At the r²SCAN level, BaSrZn₂O₂Te₂ (#156) shows a modulus of the strontium nuclear quadrupole coupling e²Qq/h of 67.5 MHz and a Sr NQR frequency ν_NQR (highest line) of 11.3 MHz.